compound	system	theory	remark	isotropic ⁷⁵As hyperfine coupling a [MHz]	axial ⁷⁵As hyperfine coupling b (A∥ = a + 2b) [MHz]
GaAs	V_As–Si_Ga complex, charge +1, spin 1/2, about Cs symmetry, nucleus: As with 1 Si at 2.39 Å and 3 Ga at 2.49 Å, 2.39 Å from the atom with the most spin	r²SCAN on HSE06 geometries	this charge is never the stable one; the isotropic part lacks core polarization; in a test radical the isotropic part was over 25% off the all-electron value	42.6	16.6